N_O in a-InGaZnO$_{4}$ (cooling rate 3 K/ps), O site, d(In–O) = 2.06, 2.09, 2.10 Å in the defect-free cell by HSE06 (remark: a learned potential made the glass; not checked against measurements, and a related check on crystals missed; one site in one model) → reaction energy for filling the oxygen vacancy with ½N$_{2}$ (charge state 0 → -1, Fermi level at the CBM, negative if favorable) 0.89 eV, reaction energy for filling the oxygen vacancy with ½N$_{2}$ (charge state +2 → -1, Fermi level at the CBM, negative if favorable) 0.08 eV